Formula; Space group; Case; Functional; Remark; Result
rutile SnO2; P42/mnm; Ta on Sn's site next to Zn on Sn's site, charge +1, spin 1, about C1 symmetry, nucleus: Sn with 6 O at 2.02 to 2.19 Å, 4.93 Å from the atom with the most spin; HSE06 hybrid DFT; -; "net spin within the atom's Voronoi cell -0.007 electrons; integrated s spin density inside the atomic PAW sphere -0.004 electrons; integrated p spin density inside the atomic PAW sphere -0.007 electrons; d-orbital spin population in the atom's PAW sphere -0.002 electrons; f component of the site's PAW-sphere spin magnetisation 0.001 electrons"
alpha-Al2O3; -; Hg atom occupying an Al lattice site (Hg_Al), charge 0, spin 1/2, about C1 symmetry, nucleus: Hg with 6 O at 2.05 to 2.31 Å, part of the defect, 2.2 Å from the atom with the most spin; HSE06 hybrid DFT; -; "net spin within the atom's Voronoi cell 0.243 electrons; integrated s spin density inside the atomic PAW sphere -0.022 electrons; integrated p spin density inside the atomic PAW sphere -0.015 electrons; d-orbital spin population in the atom's PAW sphere 0.262 electrons"
orthorhombic HfO2; Pca2_1; complex of a Sc atom occupying a Hf lattice site and a F atom occupying an O lattice site (Sc_Hf–F_O), charge -1, spin 1/2, on the O site with 3 Hf at a mean 2.10 Å, about C1 symmetry, nucleus: Hf with 7 O at 2.06 to 2.25 Å, 3.44 Å from the atom with the most spin; PBEsol on HSE06 geometries; "this charge is never the stable one; the electron may be partly the host's own"; net spin within the atom's Voronoi cell 0.071 electrons
wurtzite AlN; P6_3mc; Ir atom occupying an Al lattice site (Ir_Al), charge +1, spin 1/2, about C1 symmetry, nucleus: Al with 4 N at 1.87 to 1.88 Å, 3.25 Å from the atom with the most spin; HSE06 hybrid DFT; -; "net spin within the atom's Voronoi cell 0.016 electrons; integrated s spin density inside the atomic PAW sphere 0.002 electrons; integrated p spin density inside the atomic PAW sphere 0.004 electrons; d-orbital spin population in the atom's PAW sphere 0.004 electrons"